Calculated properties

1. monoclinic PdPt2Au8 (C2/m): r2SCAN ρλ product along the least favorable axis 17.1 ×10⁻¹⁶ Ω m²
2. monoclinic Y3RuRh (P2_1/c): r2SCAN ρλ product along the least favorable axis 45.5 ×10⁻¹⁶ Ω m²
3. YNi12B6 (Cmc21): r2SCAN ρλ product along the least favorable axis 44.1 ×10⁻¹⁶ Ω m²
4. Ba3Ca4Ag4 (Immm): r2SCAN ρλ product along the least favorable axis 29.9 ×10⁻¹⁶ Ω m²
5. rhombohedral Ca3YPd8 (R3m): r2SCAN ρλ product along the least favorable axis 16.5 ×10⁻¹⁶ Ω m²
6. tetragonal Zr2Pd9Ga (P4/mmm): r2SCAN ρλ product along the least favorable axis 38.6 ×10⁻¹⁶ Ω m²
7. tetragonal Co2Pd9Pt (P4/mmm): r2SCAN ρλ product along the least favorable axis 12.6 ×10⁻¹⁶ Ω m², charge-current spin polarization P_j 32 %
8. tetragonal Sc4Co3In (P4/mmm): r2SCAN ρλ product along the least favorable axis 41.1 ×10⁻¹⁶ Ω m², charge-current spin polarization P_j 79 %